First-principles data

monoclinic Au₃InSbBi (010) surface (No. 11), film 4.1 angstroms in thickness; GGA-PBEsol; density of states within about 0.2 eV of the Fermi level 0.429 states/eV per atom
ferroelectric LiNbO₃, Sc on the Li site, site fraction 1/8; r²SCAN; lattice constant a 5.183 Å; lattice constant c 13.93 Å; mean distance from the doped site to its 6 nearest neighbours 2.123 Å; change in volume per atom 2.096 %
tetragonal Ca₅Mg (No. 123); GGA-PBEsol; lowest optical phonon at the zone centre (negative if imaginary) 73.88 cm⁻¹
rhombohedral Ag₃Cu₄ (No. 146); HSE; energy of formation 0.08 eV per atom
hexagonal Mg₂IrAl₃ (No. 194), neutral Al-on-Mg antisite defect, 36-atom supercell, referenced to the pure elements; MACE-MPA-0 (machine-learned potential); defect formation energy 0.49 eV
orthorhombic Zn₆SSe₅ (No. 25), neutral vacancy on the Se sublattice (site 1 of 3), 24-atom supercell, referenced to the pure elements; GGA-PBEsol; defect formation energy 3.61 eV
monoclinic Mg₂YCu₉ (No. 12); r²SCAN; lattice constant a 8.618 Å; lattice constant b 4.976 Å; lattice constant c 8.479 Å
monoclinic Sr₂GeO₄ (No. 14); r²SCAN+D3(BJ) (remark: doubtful: it includes the strain energy of another functional's geometry); energy of formation -2.81 eV per atom
tetragonal RbNaSe (No. 129); PBEsol+D3(BJ); hole mass (harmonic mean over directions) 1.168 m_e
tetragonal SrZrPt₂ (110) surface (No. 123), film 4.8 angstroms in thickness; rMS-RPBEl; density of states within about 0.2 eV of the Fermi level 0.679 states/eV per atom
cubic ZnCr₂Te₄ (No. 227), neutral Zn-on-Cr antisite defect, 28-atom supercell, referenced to the pure elements; HSE (remark: doubtful: it includes the strain energy of another functional's geometry); defect formation energy 1.20 eV
monoclinic ScAlNb₂O₈ (No. 8), N on the O site (site 5 of 8), site fraction 1/32; HSE; lattice constant a 12.46 Å; lattice constant b 3.832 Å; lattice constant c 6.700 Å; mean distance from the doped site to its 2 nearest neighbours 1.976 Å; change in volume per atom 0.546 %
Sn₂Ge₂S₃Se₅, Ga on the Ge site (next to 2 S and 4 Se) in a sheet, site fraction 1/4; r²SCAN (remark: doubtful); work function 6.44 eV
monoclinic ScInTe₃ (No. 9), Mn on the Sc site, site fraction 1/6; GGA-PBEsol (remark: doubtful: it includes the strain energy of another functional's geometry); substitution energy 3.17 eV
tetragonal Au₅SiSb (No. 123), neutral Au-on-Si antisite defect, 28-atom supercell, referenced to the pure elements; r²SCAN-L (remark: doubtful: it includes the strain energy of another functional's geometry); defect formation energy 0.29 eV
L12 FePt3 (Pm-3m), Sc substituting for Pt, 8.33% Sc; r²SCAN (remark: not the ground state); lattice constant a 3.907 Å; mean distance from the doped site to its 12 nearest neighbours 2.782 Å; change in volume per atom 1.294 %